crystal & symmetry & case & theory & remark & result & experiment \\
\hline
PdLa$_{2}$O$_{4}$ & I4$_{1}$/acd & elements: metals & HSE & - & formation energy E$_{f}$ of the most favorable swap defect between two different elements 1.13 eV & - \\
Mg$_{12}$KO$_{10}$F$_{5}$ & P4/mmm & - & r²SCAN & - & atomic volume 10 Å^3/atom & - \\
ordered Cs$_{0.5}$Rb$_{0.5}$ScHf$_{3}$N$_{5}$ & Pm & - & r²SCAN & - & formation enthalpy -1.7 eV per atom & - \\
BiCdLi & F$\bar{4}$3m & - & r2SCAN+rVV10 & - & atomic volume 26 Å^3/atom & - \\
Zr$_{10}$Hf$_{6}$LiO$_{29}$N & P1 & - & r²SCAN & - & bulk modulus B$_{0}$ 189 GPa & - \\
GaSr$_{10}$Ge$_{5}$ & I422 & - & r²SCAN & - & formation energy ΔE$_{cp}$ relative to the most competing phases 48 meV atom⁻¹; N(E$_{F}$) 0.57 per eV per atom & - \\
PbZr$_{4}$B$_{2}$N$_{2}$ & P$\bar{6}$m2 & - & GGA-PBEsol & - & formation enthalpy -1.2 eV per atom & - \\
Ru2TaWO8 & Imm2 & - & r²SCAN & - & atomic volume 11 Å^3/atom & - \\
Au$_{6}$W$_{9}$Si$_{16}$ & I4/mmm & - & r²SCAN & - & mass per unit volume 12.30 g/cm^3; formation energy ΔE$_{cp}$ relative to the most competing phases 58 meV atom⁻¹; cohesive energy 5.57 eV per atom; N(E$_{F}$) 0.24 per eV per atom & - \\
BiCuBr4 & P-1 & (001) surface & r²SCAN & - & ionization energy 5.9 eV & - \\
Be$_{3}$Ac$_{4}$O$_{9}$ & R3 & - & HSE & - & theoretical bandgap energy 5.4 eV & - \\
LuGeSe3 & R-3 & - & HSE06+D3 & - & theoretical bandgap energy 2.0 eV & - \\
CuY$_{2}$O$_{4}$ & Cmce & (111) face & r2SCAN+U+rVV10 & - & specific surface energy 1.5 J/m2 & - \\
PdFe$_{5}$ & Cmmm & - & r²SCAN & - & max. atomic moment 3.13 Bohr magnetons; volume magnetization μ$_{0M}$ 2.26 T; absolute value of the spin polarization at E$_{F}$ 55 %; lowest energy among non-FM spin configurations, referenced to FM 95 meV per magnetic atom & - \\
BiHg$_{2}$K$_{12}$Te$_{5}$ & R$\bar{3}$m & - & DD-r2SCANH with spin-orbit coupling & - & theoretical bandgap energy 2.0 eV & - \\
KTi9Nb3Al2Sn2Bi2 & C2/m & - & r²SCAN & the magnetic order is undecided & magnetic moment per atom 0.0 μB per atom & - \\
Al$_{4}$Hf$_{2}$C$_{5}$ & R$\bar{3}$m & - & r²SCAN & - & formation enthalpy -0.5 eV per atom & - \\
CoMn & Pm$\bar{3}$m & (100) face & r²SCAN & - & specific surface energy 2.3 J/m2 & - \\
Ta$_{3}$Hf$_{5}$N$_{12}$ & I2$_{1}$3 & - & r²SCAN & - & atomic volume 12 Å^3/atom & - \\
CaCs$_{2}$Cl$_{4}$ & Pbam & - & HSE & - & theoretical smallest direct gap 6.18 eV & - \\
Zr$_{13}$Lu$_{6}$N$_{20}$ & R$\bar{3}$m & - & r²SCAN & - & formation enthalpy -1.9 eV per atom & - \\
Sn$_{3}$I$_{4}$Br$_{2}$ & Fddd & - & r2SCAN+rVV10 & - & atomic volume 39 Å^3/atom & - \\
VAgO$_{4}$ & C2/c & - & r2SCAN+U & - & shear modulus 9 GPa; Young's modulus (Y) 22 GPa & - \\
Zn$_{2}$BPN$_{4}$ & I$\bar{4}$ & - & r²SCAN & - & magnetic moment per atom 0.0 μB per atom & - \\
V$_{2}$O$_{5}$ & P4/n & NM calculation & r2SCAN+U & - & mass per unit volume 3.41 g/cm^3 & V2O5 (Pmmn): density 3.357 g/cm³ \\
CrGa$_{3}$O$_{6}$ & Amm2 & - & r2SCAN+U & - & bulk modulus B$_{0}$ 180 GPa & - \\
LiCa2Mg12Ni4AlO20 & C2/m & - & r2SCAN+U+rVV10, without spin-orbit coupling, at 300 K & - & electron DOS mass 4.26 m₀; hole DOS mass 5.25 m₀ & - \\
ZnIrSr & Cmcm & (010) face & r²SCAN & - & work function 2.4 eV & - \\
TcNbO$_{4}$ & Pbcn & - & r²SCAN & - & formation enthalpy -2.3 eV per atom & - \\
RhSn10Ge4SbO32 & Fmm2 & - & HSE & - & bandgap calculated with spin–orbit coupling (SOC) 1.94 eV; mass per unit volume 6.83 g/cm^3; formation energy ΔE$_{cp}$ relative to the most competing phases 36 meV atom⁻¹ & - \\
Sn$_{9}$PtCs$_{4}$ & P2/c & - & r2SCAN+rVV10 & - & formation enthalpy -0.3 eV per atom & - \\
InSeF & C2/m & (100) face & r2SCAN+rVV10 & - & specific surface energy 0.1 J/m2 & - \\